Relaxed structures from a DFT study of these cases:
- an N vacancy with added 2 F near the interface of Si2N2O on Si(001)
- an N vacancy near the interface of Si2N2O on Si(001)

They can include metastable forms and reference structures, such as a clean host or a free molecule. Learned potentials proposed many of the starting structures, and made any amorphous part.

A periodic cell (F2H8N49O25Si161, charge +1, net moment 2 μB), relaxed in r2SCAN:
245
Lattice="11.5491 0 0 0 11.5491 0 -0.0578 0.2343 28.0609" pbc="T T T"
O 7.334 7.482 0.108
N 11.358 0.212 0.177
N 3.54 3.26 0.355
Si 9.519 3.925 0.75
Si 6.559 11.471 0.705
Si 1.419 0.268 0.904
Si 5.124 3.677 0.942
Si 5.861 7.616 0.862
Si 1.365 7.693 0.891
Si 9.735 0.085 1.012
Si 10.483 7.789 0.988
Si 2.122 3.962 1.16
Si 1.915 9.743 2.022
Si 5.849 1.796 2.121
Si 9.628 5.871 2.1
Si 5.961 9.624 2.099
Si 5.583 5.698 2.194
Si 9.562 2.057 2.258
Si 9.774 9.653 2.256
Si 1.703 2.03 2.419
Si 1.935 5.932 2.367
Si 3.904 9.739 3.373
Si 3.836 1.903 3.494
Si 7.645 5.807 3.451
Si 7.658 1.981 3.599
Si 11.486 5.754 3.604
Si 7.794 9.602 3.563
Si 0.115 9.718 3.609
Si 11.391 2.025 3.749
Si 3.832 5.914 3.698
Si 3.847 3.869 4.873
Si 7.683 3.931 4.899
Si 0.003 7.748 4.915
Si 7.691 7.696 4.913
Si 3.873 7.886 4.909
Si 3.84 11.575 4.88
Si 7.714 11.565 4.905
Si 11.533 0.05 5.004
Si 11.492 3.931 5.054
Si 5.768 11.596 6.246
Si 1.941 0.061 6.293
Si 1.944 3.889 6.273
Si 5.755 3.93 6.252
Si 9.553 3.929 6.336
Si 9.619 7.743 6.286
Si 1.939 7.78 6.27
Si 5.772 7.795 6.289
Si 9.597 11.579 6.323
Si 1.935 1.989 7.644
Si 5.766 1.995 7.598
Si 1.955 5.826 7.607
Si 5.742 5.843 7.63
Si 9.593 1.981 7.651
Si 9.602 5.843 7.679
Si 1.913 9.69 7.655
Si 5.764 9.711 7.652
Si 9.591 9.667 7.678
Si -0.008 2.003 8.98
Si 3.855 2.02 8.988
Si 7.665 1.988 8.99
Si 0.026 5.809 8.97
Si 3.833 5.822 9.012
Si 7.661 5.851 9.007
Si -0.005 9.687 9.015
Si 3.841 9.71 9.022
Si 7.66 9.708 9.03
Si -0.005 0.098 10.343
Si 7.671 3.907 10.349
Si 0.02 7.723 10.322
Si 3.837 7.754 10.341
Si 3.839 0.127 10.363
Si 7.65 0.096 10.381
Si 0.01 3.908 10.374
Si 3.824 3.908 10.406
Si 7.657 7.774 10.359
Si 9.629 7.724 11.637
Si 1.915 0.187 11.719
Si 5.767 3.9 11.738
Si 9.605 3.898 11.696
Si 5.736 7.736 11.716
Si 1.927 7.764 11.704
Si 9.611 11.624 11.673
Si 5.728 0.137 11.769
Si 1.899 3.92 11.806
Si 9.666 9.658 12.948
Si 1.899 9.764 12.949
Si 9.579 5.83 13.029
Si 5.679 9.693 12.999
Si 9.616 1.971 13.058
Si 5.79 5.804 13.092
Si 1.941 5.883 13.133
Si 5.75 2.06 13.212
Si 1.883 2.026 13.254
Si 7.688 9.564 14.16
Si 0.031 9.831 14.331
Si 11.489 5.972 14.384
Si 3.736 9.759 14.36
Si 7.761 1.964 14.486
Si 7.707 5.752 14.47
Si 3.903 5.872 14.493
Si 11.413 2.012 14.569
Si 3.839 2.102 14.657
Si 7.707 11.395 15.54
Si 11.438 4.093 15.723
Si 7.605 7.768 15.661
Si 3.779 7.851 15.716
Si 11.444 7.969 15.668
Si 7.904 3.865 15.928
Si 11.404 11.544 15.948
Si 3.87 11.578 15.852
Si 3.923 4.124 16.106
F 1.786 2.167 16.652
Si 1.777 7.148 16.681
Si 5.888 10.771 16.828
Si 9.501 8.224 16.914
Si 1.883 0.586 17.048
Si 5.693 8.295 16.96
Si 5.956 3.677 17.203
Si 9.345 11.14 17.183
Si 9.81 4.386 17.359
O 9.204 1.028 18.022
N 1.65 6.124 18.092
N 9.063 9.596 18.062
Si 2.847 4.849 18.223
N 5.949 2.224 18.334
F 2.026 9.641 18.256
H 10.125 3.347 18.372
O 5.476 7.431 18.362
Si 9.738 6.569 18.457
N 6.253 4.733 18.616
Si 6.111 0.502 18.703
N 2.057 0.766 18.759
O 2.173 3.503 18.862
N 8.249 7.133 19.143
Si 5.484 6.103 19.295
Si 8.769 1.51 19.496
Si 6.495 3.326 19.55
N 3.87 5.537 19.542
Si 8.29 8.841 19.483
N 4.836 11.062 19.499
N 10.985 7.052 19.64
Si 1.063 6.565 19.685
Si 1.956 2.192 19.76
Si 1.62 9.447 19.789
Si 3.318 11.704 19.8
N 7.43 0.499 19.886
N 8.114 3.049 19.995
H 7.94 6.655 19.985
O 6.825 9.366 19.984
O 0.04 9.659 19.972
N 2.043 7.908 20.336
O 10.051 1.242 20.463
N 3.38 1.631 20.615
Si 10.815 8.406 20.716
Si 5.48 9.963 20.709
N 2.526 10.518 20.733
N 1.36 5.327 20.768
O 6.115 6.425 20.807
O 5.619 3.263 20.929
N 9.217 8.833 20.948
N 0.78 2.548 21.018
Si 3.077 5.435 21.051
N 4.69 8.589 21.435
Si 4.224 2.72 21.53
Si 7.413 0.353 21.59
Si 10.791 2.128 21.609
Si 8.344 3.292 21.701
O 9.957 3.533 21.808
N 3.097 3.911 21.78
Si 1.343 3.977 21.803
Si 3.045 8.093 21.787
N 5.903 11.174 21.932
Si 5.854 7.427 22.094
H 7.616 4.459 22.176
O 11.485 8.197 22.187
N 3.144 6.509 22.385
Si 2.342 10.693 22.399
N 8.595 10.988 22.379
N 7.928 1.789 22.516
Si 8.638 9.297 22.483
N 7.138 8.44 22.732
O 1.006 11.456 22.82
N 2.487 9.138 23.021
N 4.88 2.086 23.121
O 3.507 11.538 23.097
Si 5.06 0.245 23.226
N 10.671 1.447 23.222
H 5.802 2.518 23.272
Si 9.058 0.74 23.423
N 0.783 4.308 23.397
N 5.384 6.362 23.464
H 6.842 8.606 23.695
Si 11.051 8.068 23.75
Si 0.734 1.114 23.883
N 2.084 2.204 23.946
Si 3.769 5.959 23.925
O 7.924 6.067 23.882
N 10.48 6.497 23.947
N 9.7 9.142 23.912
Si 3.699 2.594 24.358
Si 11.253 5.083 24.362
N 3.455 4.316 24.452
Si 6.507 5.965 24.632
Si 2.118 9.288 24.685
H 6.566 11.053 24.747
Si 1.799 3.815 24.761
Si 9.173 5.941 24.85
N 5.644 11.486 24.757
N 0.799 8.146 24.887
H 1.611 10.609 24.89
N 8.497 11.583 24.948
N 9.842 4.35 25.022
O 6.542 4.464 25.244
N 3.2 6.824 25.314
Si 9.204 10.043 25.298
O 0.556 0.71 25.442
N 0.808 5.35 25.742
Si 1.519 6.902 25.832
O 6.42 7.124 25.777
O 3.335 9.325 25.811
N 4.119 1.979 25.917
Si 5.478 0.981 26.103
O 8.065 9.197 26.11
N 6.888 1.986 26.202
O 8.897 6.687 26.262
O 10.416 10.496 26.283
Si 8.283 1.006 26.433
N 9.817 1.752 26.354
N 1.652 3.148 26.382
Si 9.766 3.449 26.467
Si 10.995 0.477 26.563
Si 6.894 3.654 26.636
Si 7.68 7.714 26.618
Si 3.523 7.929 26.635
Si 2.96 2.351 27.169
Si 0.837 4.348 27.293
N 8.387 3.91 27.392
N 1.979 7.531 27.373
O 5.483 11.65 27.464
O 5.782 4.261 27.593
H 10.018 8.169 27.638
N 10.799 4.032 27.692
O 4.689 7.991 27.716
O 2.459 0.922 27.796
N 8.165 0.283 28.035

A periodic cell (F2H8N49O25Si161, charge +1, net moment 2 μB), relaxed in r2SCAN:
245
Lattice="11.5491 0 0 0 11.5491 0 -0.0578 0.2343 28.0609" pbc="T T T"
O 7.327 7.507 0.111
N 11.348 0.216 0.185
N 3.526 3.268 0.356
Si 9.509 3.935 0.749
Si 6.557 11.477 0.704
Si 1.411 0.276 0.903
Si 5.857 7.622 0.871
Si 1.368 7.696 0.887
Si 9.724 0.088 1.014
Si 5.108 3.676 0.952
Si 10.486 7.791 0.991
Si 2.112 3.97 1.163
Si 1.911 9.745 2.028
Si 5.834 1.792 2.13
Si 9.63 5.872 2.105
Si 5.949 9.63 2.107
Si 5.591 5.696 2.2
Si 9.556 2.065 2.259
Si 9.767 9.651 2.261
Si 1.702 2.034 2.424
Si 1.932 5.939 2.372
Si 3.899 9.735 3.377
Si 3.83 1.897 3.503
Si 7.646 5.801 3.451
Si 7.652 1.972 3.597
Si 11.485 5.756 3.607
Si 7.787 9.597 3.562
Si 0.11 9.71 3.614
Si 11.386 2.011 3.746
Si 3.833 5.908 3.701
Si 3.843 3.862 4.889
Si 7.678 3.924 4.906
Si -0.002 7.739 4.935
Si 7.689 7.686 4.923
Si 3.873 7.878 4.923
Si 3.843 11.565 4.896
Si 7.711 11.554 4.913
Si 11.535 11.59 5.014
Si 11.493 3.923 5.056
Si 1.94 3.877 6.284
Si 5.756 3.914 6.264
Si 9.553 3.909 6.338
Si 9.613 7.729 6.301
Si 1.938 7.765 6.281
Si 5.773 7.781 6.299
Si 1.943 11.595 6.303
Si 5.772 11.584 6.262
Si 9.596 11.559 6.326
Si 5.773 1.98 7.614
Si 9.601 1.957 7.65
Si 1.947 5.813 7.621
Si 5.745 5.828 7.64
Si 1.939 1.971 7.653
Si 9.597 5.818 7.688
Si 9.592 9.649 7.686
Si 1.919 9.674 7.662
Si 5.766 9.692 7.663
Si -0.005 1.976 8.982
Si 3.861 1.999 8.998
Si 7.683 1.965 8.999
Si 0.017 5.784 8.982
Si 3.833 5.798 9.02
Si 7.656 5.813 9.026
Si -0.002 9.665 9.021
Si 3.844 9.693 9.032
Si 7.664 9.682 9.041
Si 0.022 7.7 10.331
Si 3.844 7.733 10.345
Si 0.003 11.623 10.349
Si 3.84 0.103 10.375
Si 0.007 3.873 10.377
Si 3.83 3.881 10.415
Si 7.682 3.868 10.38
Si 7.674 7.743 10.371
Si 7.649 11.619 10.387
Si 1.918 0.157 11.731
Si 9.624 3.891 11.728
Si 1.931 7.733 11.706
Si 5.746 7.695 11.715
Si 9.643 7.711 11.664
Si 9.613 11.597 11.668
Si 5.73 0.111 11.78
Si 5.765 3.812 11.76
Si 1.896 3.867 11.797
Si 1.904 9.729 12.949
Si 9.56 1.938 13.048
Si 9.684 9.649 12.967
Si 5.699 9.661 12.991
Si 5.856 5.738 13.056
Si 1.963 5.822 13.105
Si 9.646 5.832 13.08
Si 1.86 1.992 13.271
Si 5.668 1.985 13.288
Si 7.703 9.561 14.172
Si 3.754 9.671 14.343
Si 3.96 5.67 14.396
Si 0.021 5.998 14.443
Si 0.049 9.827 14.357
Si 7.719 1.937 14.504
Si 11.361 2.002 14.527
Si 7.745 5.743 14.484
Si 3.727 1.958 14.798
Si 3.936 7.656 15.522
Si 7.618 11.382 15.568
Si 11.409 4.056 15.727
Si 7.708 7.767 15.67
Si 0.111 8.008 15.776
Si 7.922 3.851 15.93
Si 11.348 11.606 15.918
Si 3.668 11.377 15.982
Si 3.965 4.043 16.135
F 1.301 3.754 16.433
Si 5.751 8.236 16.91
Si 9.621 8.239 16.919
Si 5.798 10.722 16.852
Si 2.117 7.535 16.974
Si 5.991 3.65 17.208
Si 9.307 11.16 17.162
Si 9.796 4.405 17.383
Si 1.626 11.372 17.399
F 2.917 8.637 17.879
O 9.197 1.035 18.025
N 1.735 6.212 18.055
N 9.128 9.613 18.05
Si 2.891 4.906 18.206
N 5.963 2.208 18.335
O 5.531 7.399 18.317
O 1.067 10.081 18.316
H 10.158 3.346 18.36
Si 9.771 6.601 18.482
N 6.268 4.718 18.612
Si 6.081 0.488 18.723
N 2.112 0.883 18.671
O 2.187 3.576 18.842
N 8.288 7.174 19.166
Si 5.518 6.104 19.286
Si 8.762 1.511 19.503
N 3.903 5.567 19.542
Si 8.342 8.883 19.483
N 4.791 11.071 19.544
Si 6.495 3.316 19.555
N 11.031 7.122 19.613
Si 1.967 2.253 19.711
Si 1.11 6.63 19.659
Si 3.26 0.178 19.811
N 7.419 0.503 19.895
Si 1.24 9.539 19.859
N 8.116 3.052 19.994
H 7.967 6.702 20.006
O 6.86 9.392 19.985
N 2.009 8.013 20.3
O 10.058 1.256 20.462
N 3.369 1.673 20.591
N 1.378 5.375 20.735
Si 10.939 8.501 20.718
Si 5.5 9.978 20.711
N 2.313 10.613 20.695
O 6.138 6.445 20.793
O 5.619 3.269 20.931
N 9.318 8.946 20.911
N 0.779 2.598 20.983
Si 3.093 5.47 21.039
N 4.699 8.615 21.416
Si 4.211 2.742 21.524
Si 7.416 0.373 21.603
Si 10.799 2.165 21.599
Si 8.343 3.314 21.697
Si 3.029 8.147 21.731
O 9.955 3.564 21.792
N 3.099 3.948 21.774
Si 1.342 4.027 21.777
N 5.921 11.176 21.949
Si 5.866 7.452 22.076
H 7.614 4.486 22.16
O 11.489 8.18 22.227
N 3.149 6.562 22.355
Si 2.287 10.727 22.375
N 8.615 11.024 22.379
N 7.924 1.818 22.519
Si 8.684 9.334 22.455
N 7.193 8.434 22.687
O 0.962 11.454 22.882
N 2.496 9.179 22.998
O 3.487 11.592 22.979
N 4.873 2.103 23.122
Si 5.035 0.264 23.206
N 10.668 1.5 23.224
H 5.796 2.534 23.269
Si 9.058 0.775 23.428
N 0.782 4.351 23.379
N 5.388 6.392 23.451
H 6.99 8.497 23.685
Si 11.051 8.093 23.778
Si 0.719 1.147 23.902
N 2.074 2.231 23.946
Si 3.764 5.997 23.897
O 7.919 6.075 23.899
N 9.704 9.174 23.912
N 10.472 6.529 23.988
Si 3.692 2.625 24.356
N 3.452 4.348 24.435
Si 11.247 5.107 24.36
Si 6.494 5.978 24.632
Si 2.147 9.315 24.672
Si 1.796 3.852 24.75
H 6.311 10.819 24.824
N 5.562 11.495 24.76
Si 9.166 5.954 24.871
N 0.814 8.185 24.896
H 1.671 10.645 24.904
N 8.492 11.611 24.944
N 9.841 4.362 25.023
O 6.516 4.48 25.251
N 3.2 6.842 25.302
Si 9.188 10.071 25.29
O 0.545 0.733 25.458
N 0.808 5.373 25.739
Si 1.523 6.926 25.827
O 6.406 7.142 25.775
O 3.367 9.331 25.801
N 4.113 2.013 25.917
Si 5.462 0.999 26.102
O 8.044 9.213 26.091
N 6.875 1.999 26.198
O 8.879 6.698 26.282
O 10.395 10.511 26.291
Si 8.271 1.019 26.425
N 9.805 1.766 26.366
N 1.646 3.175 26.373
Si 9.76 3.462 26.466
Si 10.979 0.489 26.57
Si 6.882 3.666 26.637
Si 7.666 7.733 26.619
Si 3.533 7.937 26.629
Si 2.946 2.37 27.162
Si 0.829 4.368 27.29
N 8.378 3.925 27.387
N 1.99 7.542 27.372
O 5.483 11.659 27.459
O 5.774 4.257 27.607
H 10.009 8.176 27.645
N 10.792 4.047 27.691
O 4.689 7.991 27.722
O 2.442 0.94 27.79
N 8.157 0.291 28.033

A periodic cell (F2H8N49O25Si161, charge +1, net moment 2 μB), relaxed in r2SCAN:
245
Lattice="11.5491 0 0 0 11.5491 0 -0.0578 0.2343 28.0609" pbc="T T T"
O 7.353 7.49 0.12
N 11.357 0.213 0.157
N 3.527 3.277 0.344
Si 9.508 3.921 0.74
Si 6.573 11.468 0.695
Si 1.407 0.282 0.901
Si 5.115 3.679 0.932
Si 5.874 7.633 0.861
Si 1.373 7.724 0.883
Si 9.736 0.096 0.996
Si 10.489 7.809 0.993
Si 2.113 3.983 1.149
Si 1.91 9.767 2.037
Si 5.834 1.8 2.117
Si 9.629 5.881 2.088
Si 5.961 9.64 2.11
Si 5.589 5.707 2.183
Si 9.556 2.069 2.257
Si 9.774 9.673 2.264
Si 1.695 2.053 2.416
Si 1.93 5.957 2.358
Si 7.646 5.833 3.44
Si 3.905 9.771 3.376
Si 3.827 1.929 3.495
Si 7.647 2.001 3.592
Si 11.481 5.789 3.598
Si 7.795 9.637 3.569
Si 0.11 9.754 3.622
Si 11.384 2.05 3.747
Si 3.832 5.938 3.687
Si 7.708 0.048 4.922
Si 3.841 0.057 4.898
Si 3.839 3.899 4.884
Si 7.673 3.961 4.9
Si 7.689 7.723 4.916
Si -0.004 7.778 4.927
Si 3.871 7.913 4.91
Si 11.528 0.087 5.024
Si 11.487 3.964 5.056
Si 1.939 0.107 6.308
Si 5.766 0.094 6.269
Si 9.588 0.08 6.343
Si 1.935 3.933 6.284
Si 5.75 3.97 6.262
Si 9.546 3.97 6.341
Si 1.936 7.822 6.271
Si 5.769 7.839 6.289
Si 9.612 7.792 6.293
Si 5.762 2.044 7.623
Si 1.944 5.876 7.614
Si 5.738 5.893 7.633
Si 1.929 2.035 7.662
Si 9.584 2.032 7.674
Si 9.596 5.891 7.681
Si 1.912 9.731 7.66
Si 5.757 9.748 7.663
Si 9.585 9.71 7.689
Si -0.014 2.062 8.998
Si 3.851 2.08 9.009
Si 7.657 2.059 9.029
Si 0.016 5.872 8.978
Si 3.825 5.884 9.015
Si 7.654 5.916 9.01
Si -0.008 9.738 9.024
Si 3.833 9.765 9.033
Si 7.653 9.757 9.043
Si 0.019 7.78 10.344
Si -0.007 0.149 10.355
Si 7.633 0.141 10.395
Si 3.831 0.177 10.376
Si 0.002 3.977 10.384
Si 3.817 3.978 10.416
Si 7.659 4 10.381
Si 3.83 7.812 10.355
Si 7.662 7.827 10.385
Si 9.599 0.115 11.673
Si 1.91 0.25 11.734
Si 9.605 4 11.715
Si 1.923 7.836 11.731
Si 5.726 7.804 11.731
Si 9.636 7.79 11.673
Si 5.712 0.2 11.79
Si 1.892 4.003 11.808
Si 5.745 4.006 11.768
Si 9.556 2.037 13.006
Si 5.671 9.749 13.027
Si 9.683 9.718 12.988
Si 1.899 9.835 12.978
Si 9.604 5.917 13.1
Si 1.867 2.111 13.242
Si 5.724 2.145 13.203
Si 1.942 5.947 13.159
Si 5.75 5.908 13.152
Si 7.689 9.605 14.18
Si 3.729 9.827 14.405
Si 0.051 9.905 14.394
Si 7.733 2.017 14.478
Si 11.349 2.108 14.476
Si 7.692 5.822 14.499
Si -0.021 6.086 14.463
Si 3.862 5.98 14.583
Si 3.82 2.241 14.652
Si 7.697 11.451 15.533
Si 11.396 4.126 15.716
Si 7.637 7.824 15.707
Si 3.906 0.189 15.787
Si 0.058 8.067 15.813
Si 11.378 0.195 15.892
Si 7.888 3.909 15.92
Si 3.691 7.956 15.853
Si 3.963 4.201 16.161
F 1.278 3.783 16.434
Si 5.877 10.819 16.821
Si 9.573 8.268 16.93
Si 1.9 0.284 17.04
Si 5.691 8.317 16.987
Si 5.977 3.696 17.23
Si 9.342 11.199 17.173
Si 9.765 4.425 17.356
Si 1.827 7.758 17.405
F 1.937 10.241 17.447
O 9.171 1.079 18.006
N 9.079 9.651 18.042
Si 2.849 4.905 18.244
N 1.635 6.151 18.163
N 5.967 2.237 18.339
H 10.13 3.364 18.329
O 5.462 7.422 18.376
Si 9.737 6.579 18.475
N 2.088 0.863 18.643
N 6.268 4.738 18.646
Si 6.11 0.513 18.712
O 2.188 3.534 18.855
N 8.24 7.178 19.101
Si 5.481 6.099 19.325
Si 8.759 1.517 19.5
Si 8.307 8.879 19.462
Si 1.667 9.113 19.505
N 4.838 11.052 19.486
Si 6.503 3.324 19.573
N 3.88 5.516 19.593
Si 1.976 2.206 19.719
N 10.939 6.921 19.733
Si 3.283 11.659 19.716
Si 1.018 6.435 19.787
O 0.092 9.498 19.802
N 7.43 0.497 19.887
H 7.897 6.707 19.935
N 8.124 3.053 20.01
O 6.83 9.362 19.968
O 10.055 1.217 20.434
N 2.013 7.741 20.458
N 2.464 10.373 20.483
N 3.371 1.575 20.572
Si 10.838 8.378 20.688
Si 5.475 9.935 20.694
N 1.354 5.214 20.846
O 6.15 6.404 20.821
O 5.623 3.205 20.944
N 9.249 8.859 20.912
N 0.802 2.479 21.011
Si 3.074 5.374 21.098
N 4.695 8.543 21.427
Si 4.227 2.634 21.521
Si 7.429 0.323 21.591
Si 10.804 2.079 21.59
Si 8.367 3.272 21.718
O 9.983 3.489 21.807
N 3.12 3.832 21.805
Si 3.05 8.007 21.809
Si 1.368 3.868 21.856
N 5.938 11.113 21.926
Si 5.875 7.405 22.105
H 7.647 4.438 22.209
O 11.479 8.233 22.179
Si 2.297 10.601 22.178
N 3.159 6.435 22.441
N 8.627 10.969 22.36
N 7.94 1.764 22.516
Si 8.668 9.282 22.462
N 7.176 8.404 22.722
O 1.013 11.398 22.716
O 3.501 11.466 22.806
N 2.483 9.117 22.956
N 4.894 1.995 23.124
N 10.694 1.392 23.197
Si 5.018 11.711 23.177
H 5.834 2.399 23.255
Si 9.071 0.71 23.417
N 0.784 4.219 23.442
N 5.408 6.345 23.486
Si 11.076 8.068 23.743
H 6.969 8.481 23.718
Si 0.757 1.022 23.832
N 2.122 2.112 23.94
O 7.953 6.064 23.901
N 10.526 6.486 23.944
N 9.704 9.118 23.913
Si 3.796 5.909 23.965
Si 3.733 2.541 24.359
Si 11.29 5.071 24.392
N 3.466 4.255 24.46
Si 6.535 5.935 24.642
Si 2.163 9.304 24.621
Si 1.819 3.716 24.751
H 1.721 10.645 24.841
N 5.492 11.42 24.757
Si 9.214 5.945 24.855
N 0.844 8.164 24.864
H 5.941 10.533 24.943
N 8.5 11.564 24.929
N 9.863 4.349 25.031
O 6.553 4.426 25.226
Si 9.187 10.026 25.285
O 0.541 0.641 25.398
N 3.225 6.772 25.352
O 3.405 9.29 25.725
N 0.795 5.386 25.785
Si 1.536 6.918 25.84
O 6.441 7.069 25.81
N 4.129 1.978 25.939
Si 5.464 0.943 26.094
O 8.03 9.182 26.084
N 6.876 1.95 26.168
N 9.815 1.735 26.33
O 8.937 6.698 26.268
O 10.388 10.47 26.295
Si 8.28 0.982 26.396
N 1.626 3.124 26.378
Si 10.987 0.452 26.536
Si 9.769 3.43 26.462
Si 6.89 3.617 26.62
Si 7.699 7.697 26.628
Si 3.552 7.93 26.62
Si 2.957 2.356 27.17
Si 0.826 4.352 27.282
N 8.38 3.881 27.379
N 2.001 7.589 27.367
O 5.506 11.599 27.446
O 5.779 4.226 27.578
N 10.795 4.008 27.696
O 4.717 8.03 27.703
H 10.004 8.213 27.652
O 2.463 0.926 27.805
N 8.17 0.284 28.021

A periodic cell (F2H8N49O25Si161, charge -1), relaxed in r2SCAN:
245
Lattice="11.5491 0 0 0 11.5491 0 -0.0578 0.2343 28.0609" pbc="T T T"
O 7.373 7.498 0.106
N 11.322 0.231 0.179
N 3.506 3.333 0.374
Si 9.496 3.913 0.731
Si 6.542 11.489 0.689
Si 1.378 0.335 0.899
Si 5.107 3.702 0.93
Si 5.906 7.634 0.869
Si 1.368 7.772 0.913
Si 9.698 0.096 0.991
Si 10.481 7.806 0.991
Si 2.08 4.021 1.156
Si 1.893 9.81 2.038
Si 5.817 1.811 2.113
Si 9.622 5.87 2.081
Si 5.961 9.644 2.101
Si 5.591 5.711 2.187
Si 9.752 9.668 2.249
Si 9.521 2.059 2.254
Si 1.668 2.083 2.418
Si 1.92 5.982 2.368
Si 7.643 5.807 3.447
Si 3.89 9.75 3.369
Si 3.803 1.909 3.483
Si 7.623 1.982 3.598
Si 11.471 5.768 3.596
Si 7.783 9.609 3.568
Si 0.087 9.742 3.612
Si 11.353 2.034 3.744
Si 3.824 5.924 3.685
Si 3.822 3.874 4.861
Si 7.663 3.931 4.898
Si 7.673 7.695 4.909
Si 11.526 7.758 4.908
Si 3.853 7.891 4.903
Si 3.814 11.581 4.875
Si 7.689 11.568 4.909
Si 11.498 0.065 5.01
Si 11.464 3.939 5.047
Si 5.727 3.924 6.241
Si 5.739 11.586 6.241
Si 1.913 0.055 6.288
Si 1.917 3.883 6.265
Si 9.53 3.924 6.337
Si 9.598 7.738 6.284
Si 1.913 7.774 6.262
Si 5.749 7.79 6.282
Si 9.566 11.579 6.333
Si 1.904 1.98 7.641
Si 5.734 1.983 7.583
Si 1.922 5.818 7.602
Si 5.708 5.834 7.616
Si 1.881 9.681 7.648
Si 9.559 1.978 7.66
Si 9.574 5.835 7.676
Si 5.737 9.701 7.65
Si 9.561 9.654 7.676
Si 3.829 1.995 8.979
Si 7.618 1.971 8.987
Si 11.51 1.978 8.985
Si -0.006 5.788 8.973
Si 3.802 5.803 9.004
Si 7.624 5.832 8.99
Si 3.808 9.691 9.014
Si 7.633 9.687 9.03
Si 11.512 9.669 9.014
Si 7.612 3.893 10.338
Si -0.015 7.702 10.323
Si 3.8 7.734 10.333
Si 3.811 0.1 10.357
Si 3.793 3.881 10.392
Si 11.521 3.881 10.378
Si 7.609 7.742 10.351
Si 7.623 11.623 10.377
Si 11.509 11.618 10.355
Si 9.581 7.699 11.622
Si 1.889 0.143 11.717
Si 9.542 3.843 11.672
Si 5.719 3.885 11.745
Si 1.895 7.73 11.704
Si 5.69 7.716 11.717
Si 9.569 11.614 11.687
Si 1.876 3.853 11.793
Si 5.706 11.646 11.755
Si 9.596 9.629 12.933
Si 9.488 5.778 12.976
Si 1.883 9.72 12.955
Si 5.643 9.662 13.013
Si 9.609 1.957 13.092
Si 1.899 5.819 13.101
Si 5.689 5.796 13.113
Si 5.72 2.014 13.174
Si 1.868 1.967 13.264
Si 7.64 9.535 14.206
Si 11.406 5.804 14.273
Si -0.024 9.777 14.275
Si 7.63 5.756 14.448
Si 3.716 9.704 14.394
Si 7.712 1.929 14.477
Si 3.83 1.984 14.642
Si 11.434 1.958 14.624
Si 3.804 5.779 14.552
Si 11.368 7.81 15.454
Si 7.668 11.375 15.583
Si 7.535 7.73 15.723
Si 11.503 4.047 15.81
Si 3.68 7.802 15.775
Si 7.79 3.87 15.879
Si 3.827 11.518 15.892
Si 11.449 11.47 15.917
Si 3.769 3.916 16.085
Si 1.858 0.76 16.931
Si 1.611 7.43 16.873
Si 9.516 8.169 16.87
Si 5.849 10.708 16.887
Si 5.594 8.189 17.073
Si 9.395 11.119 17.139
Si 5.874 3.658 17.219
Si 1.745 4.433 17.308
Si 9.714 4.402 17.296
F 1.028 8.595 17.893
O 9.322 0.985 18.02
N 1.59 6.078 17.993
N 9.116 9.575 18.005
N 6.093 2.199 18.274
H 10.028 3.332 18.265
Si 9.776 6.577 18.473
O 5.318 7.28 18.453
F 2.835 9.772 18.457
O 1.42 3.484 18.606
N 6.307 4.699 18.611
Si 6.173 0.504 18.728
N 1.884 0.728 18.695
N 8.282 7.17 19.126
Si 5.509 5.98 19.422
Si 8.88 1.47 19.491
Si 6.658 3.278 19.5
Si 8.333 8.876 19.458
Si 1.73 2.229 19.558
N 11.039 7.044 19.649
N 4.886 11.255 19.626
Si 3.321 0.354 19.708
Si 1.123 6.517 19.657
Si 1.837 9.477 19.706
N 7.522 0.495 19.884
O 6.849 9.405 19.949
O 0.233 9.667 19.948
N 3.394 2.061 20.045
N 8.258 3.031 19.971
N 4.117 5.144 20.006
H 7.938 6.705 19.96
N 2.177 7.886 20.311
O 10.151 1.215 20.469
Si 4.145 3.43 20.698
Si 10.93 8.454 20.665
N 2.57 10.681 20.701
N 1.351 5.332 20.823
O 6.279 6.471 20.833
Si 5.531 10.038 20.75
O 5.744 3.154 20.859
N 9.317 8.892 20.891
N 0.83 2.509 21.056
Si 3.016 5.499 21.251
N 4.758 8.611 21.449
Si 7.499 0.364 21.597
Si 10.844 2.107 21.639
Si 8.429 3.291 21.685
O 10.039 3.532 21.82
Si 1.37 3.939 21.845
Si 3.106 8.14 21.819
N 3.088 3.915 21.913
N 6.036 11.154 22.007
H 7.685 4.463 22.12
Si 5.94 7.466 22.099
O 0.011 8.239 22.163
N 8.723 11.011 22.346
Si 8.736 9.326 22.443
Si 2.441 10.805 22.353
N 8.039 1.798 22.503
N 3.077 6.599 22.535
N 7.235 8.468 22.712
O 1.075 11.435 22.897
O 3.62 11.719 22.891
N 2.601 9.258 23.006
Si 5.169 0.326 23.263
N 10.749 1.452 23.254
Si 9.136 0.743 23.423
N 5.189 2.042 23.406
H 6.058 2.558 23.413
N 0.836 4.306 23.482
N 5.403 6.41 23.475
H 6.904 8.753 23.635
Si 11.126 8.095 23.723
Si 0.814 1.114 23.919
O 7.96 6.072 23.871
N 10.549 6.521 23.936
N 9.765 9.154 23.895
N 2.203 2.154 23.98
Si 3.796 5.989 24.002
Si 3.885 2.613 24.311
N 3.525 4.328 24.473
Si 11.334 5.133 24.456
Si 6.541 5.977 24.62
Si 1.915 3.701 24.698
Si 2.211 9.364 24.659
Si 9.225 5.964 24.823
N 0.889 8.225 24.85
N 5.48 11.358 24.854
N 8.53 11.582 24.914
N 9.887 4.375 25.03
H 1.786 10.694 24.981
O 6.563 4.476 25.233
H 5.273 10.414 25.152
Si 9.224 10.05 25.266
N 3.217 6.796 25.422
O 0.581 0.745 25.484
O 3.479 9.31 25.749
O 6.451 7.118 25.787
N 0.66 5.566 25.918
Si 1.519 7.003 25.89
N 4.126 2.07 25.981
Si 5.425 0.98 26.095
O 8.097 9.197 26.093
N 6.865 1.966 26.167
O 8.934 6.699 26.245
N 9.791 1.753 26.339
O 10.426 10.502 26.278
Si 8.258 0.988 26.378
N 1.641 3.266 26.357
Si 9.765 3.449 26.455
Si 10.977 0.491 26.554
Si 6.88 3.634 26.609
Si 7.718 7.719 26.608
Si 3.565 7.956 26.659
Si 2.944 2.438 27.157
Si 0.798 4.437 27.282
N 8.373 3.902 27.373
N 2.002 7.696 27.401
O 5.435 11.669 27.487
O 5.779 4.243 27.584
H 10.028 8.188 27.638
N 10.791 3.984 27.712
O 4.732 8.026 27.737
O 2.401 1.019 27.796
N 8.14 0.284 28.01
